Computed values

Compound & Space group & Functional & DOS at the Fermi level [per eV per atom] \\
\hline
Dy7Co4InGe12 & P4/m & r²SCAN & 0.42 \\
Ni2PtSi2 & P4/mbm & r²SCAN & 0.13 \\
La4RuPt & C2/c & r²SCAN & 0.93 \\
NbGe2 & P6222 & r²SCAN & 0.47 \\
SrAgSn & Pnma & r²SCAN & 0.54 \\
PdPtB & P2/m & r²SCAN & 0.24 \\
Ti4NbIn3 & I4/mmm & r²SCAN & 0.48 \\
Y2Ni4InGe3 & P-4m2 & r²SCAN & 0.53 \\
Au5Zn4Sn & P4/mmm & r²SCAN & 0.26 \\
AgIn2 & Fm-3m & r²SCAN & 0.34 \\
ScCo4In & P63mc & r²SCAN & 0.99 \\
Y4BiSe3 & Cmmm & r2SCAN+rVV10 & 0.41 \\